Calculated properties

crystal & symmetry & case & method & remark & result \\
\hline
TiTe2 & Fd-3m & (001) surface, 5.4 Å film & PBEsol & doubtful & density of states within about 0.2 eV of the Fermi energy 0.208 states/eV per atom \\
HfZrSe$_3$Te & Pm & two-dimensional crystal, 2-layer-thick film & LDA & doubtful & density of states within about 0.2 eV of the Fermi energy 0.135 states/eV per atom \\
Fe-Pt-Ni compound Fe$_2$Pt$_3$Ni & P2/m & (001) surface plane, thickness t = 13.2 Å & WC & - & density of states within about 0.2 eV of the Fermi energy 1.044 states/eV per atom; electron spin polarization in an energy window around E$_F$ -57.87 %; largest atomic spin magnetic moment 3.142 μB \\
MoCrSi$_2$ (molybdenum chromium silicide) & P2$_1$ & (001) surface plane, thickness t = 9.4 Å & RPBE & doubtful & density of states within about 0.2 eV of the Fermi energy 0.758 states/eV per atom \\